Calculated properties

| Compound | Symmetry | System | Method | Remark | Top optical phonon [cm⁻¹] |
|---|---|---|---|---|---|
| Hf$_{4}$CN$_{3}$ | No. 47 | - | HSE06 | without LO-TO splitting | 625 |
| AlAsSnSe | No. 156 | - | HSE06+D3 | without LO-TO splitting | 374 |
| LiVF$_{6}$ | No. 12 | +2.4% uniaxial strain along [001], other dimensions held | r²SCAN+D3(BJ) | without LO-TO splitting | 690 |
| Sc$_{2}$Ru$_{2}$Al | No. 71 | -0.8% biaxial strain in the (001) plane | PBEsol | without LO-TO splitting | 386 |